Q: What does SevenNet-0 (machine-learned potential) give for intermetallic NiCuMg (space group P3m1, trigonal)?
A: The volume is 13.7 Å³/atom.

Q: What does GLLB-SC give for ordered Hf0.5Zr0.5S1.5Se0.5 (space group P3m1, trigonal)?
A: The directionally averaged hole effective mass (harmonic mean) is 0.367 m0.

Q: What does PBEsol give for Cs2ScAgCl6 (cesium scandium silver chloride) (space group P4/mmm, tetragonal) (ordered P4/mmm structure with 33% unlike-atom pairs)?
A: The energy relative to the Fm-3m ordering is 54.98 meV/atom.

Task: estimate the rev-vdW-DF2 result for CdAsTe3 (space group C2/m) (-1% biaxial strain in the (001) plane) (remark: doubtful).
Answer: density of electronic states g(E) within roughly 0.2 eV on either side of the Fermi level 0.218 states/eV per atom